First-principles data

HSE gives the dangling bond of a carbon antisite (top-layer silicon site, bonded to three carbon atoms) near the polar-face 4H-SiC–SiO2 interface of model 4 (4H-SiC(0001) Si-face/SiO2, interface no. 1, 1.1 Å on the semiconductor side) (remark: one site in one model; one charge is only metastable; this method failed its lab check) a thermodynamic transition level ε(0/-1) relative to the 4H-SiC valence band maximum of 3.35 eV, a 0/-1 charge-transition level with respect to the 4H-SiC CBM, positive below it of -0.22 eV, a 0/-1 CTL referenced to the VBM of amorphous SiO2 of 5.87 eV and a (0/-1) charge transition level below the CBM of amorphous SiO2 of 1.60 eV.